Hf2Si (I4/mcm), As-for-Si substitution (AsSi), on 1 of 8 sublattice sites by HSE06 hybrid DFT -> substitutional energy -0.52 eV
MoVSn2S8 (P3m1), Br-for-S substitution (Br_S) (site 2 of 8), on 1 of 32 sublattice sites by mBEEF (remark: doubtful: it includes the strain energy of another functional's geometry) -> substitutional energy -0.39 eV
ordered Mg2In2.5Ga0.5 (P4/mmm), Ge-for-Ga substitution (GeGa), on 1 of 4 sublattice sites by PET-OMat-S (machine-learned potential) -> substitutional energy 0.26 eV
Ru2Al3 (I4/mmm), Au-for-Al substitution (AuAl) (next to 6 Al and 8 Ru), on 1 of 15 sublattice sites by r2SCAN meta-GGA -> substitutional energy 2.58 eV
BaIn2Sb (P4mm), Sn substituting for In, 1 in 16 by MACE-MPA-0 (machine-learned potential) -> substitutional energy 0.09 eV
FeNiSnO4 (Imma), Cu-for-Fe substitution (CuFe), on 1 of 4 sublattice sites by r2SCAN meta-GGA -> substitutional energy 0.77 eV
SrScPO (Pmc21), S-for-O substitution (SO), on 1 of 8 sublattice sites by HSE06 hybrid DFT -> substitutional energy 2.81 eV
BaAs2P (C2/m), Si-for-P substitution (SiP), on 1 of 8 sublattice sites by optB88-vdW (remark: doubtful: it includes the strain energy of another functional's geometry) -> substitutional energy 0.74 eV
stannite Cu2ZnSnSe4, Ir-for-Sn substitution (IrSn), on 1 of 4 sublattice sites by MACE-MPA-0 (machine-learned potential) -> substitutional energy 2.03 eV
Ti2CSb (R-3m), B substituting for C, 1 in 7 by r2SCAN+SOC -> substitutional energy 0.83 eV
Hf5Zr2C3N4 (Cm), Ti-for-Zr substitution (TiZr) (next to 3 C and 3 N), on 1 of 6 sublattice sites by GGA-PBEsol -> substitutional energy 0.40 eV
ZrNbNO3 (P21), In-for-Zr substitution (InZr), on 1 of 4 sublattice sites by HSE06 hybrid DFT -> substitutional energy 7.45 eV
Hf3Ta4NbC8 (P2/m), Si-for-C substitution (SiC) (next to 3 Hf, 1 Nb and 2 Ta), on 1 of 16 sublattice sites by r2SCAN meta-GGA -> substitutional energy 4.02 eV
YZr2N3 (I4/mmm), C-for-N substitution (CN) (next to 1 Y and 5 Zr), on 1 of 15 sublattice sites by MACE-MPA-0 (machine-learned potential) -> substitutional energy 1.43 eV
Nb5Se4 (I4/m), Ga substituting for Nb (7-fold site), 1 in 15 by r2SCAN meta-GGA -> substitutional energy 1.86 eV
CaZnGe (P63/mmc), Al substituting for Zn, 1 in 8 by HSE06 hybrid DFT -> substitutional energy 0.49 eV
Ba2Au2Al6Si3 (I4mm), Fe-for-Al substitution (FeAl) (next to 1 Al and 4 Au), on 1 of 12 sublattice sites by r2SCAN meta-GGA -> substitutional energy 1.63 eV
Cs2TeI4 (I4/mmm), Bi substituting for Te, 1 in 4 by PET-OMat-S (machine-learned potential) -> substitutional energy -0.22 eV
rhombohedral barium bismuthate (R-3), Al dopant on a Bi site (site 1 of 2), on 1 of 8 sublattice sites by r2SCAN+SOC (remark: doubtful: it includes the strain energy of another functional's geometry) -> substitutional energy -4.00 eV
Ca3PdGa3Ge2 (P31m), Al-for-Ge substitution (AlGe), on 1 of 6 sublattice sites by HSE06 hybrid DFT -> substitutional energy 1.06 eV
Cu3Au-type VPt3, Nb-for-vanadium substitution (Nb_V), on 1 of 8 sublattice sites by TM (remark: doubtful: it includes the strain energy of another functional's geometry) -> substitutional energy -0.62 eV
Cd2Hg2Zn3Te7 (Cm), Bi-for-Te substitution (BiTe) (site 2 of 7), on 1 of 21 sublattice sites by GGA-PBEsol -> substitutional energy 1.61 eV
ordered BeSnP1.5As0.5 (C2), In-for-Sn substitution (InSn), on 1 of 8 sublattice sites by HSE06 hybrid DFT (remark: doubtful: it includes the strain energy of another functional's geometry) -> substitutional energy 0.64 eV
Sr2CdO3 (Imm2), Hg-for-Cd substitution (HgCd), on 1 of 5 sublattice sites by GGA-PBEsol -> substitutional energy 1.06 eV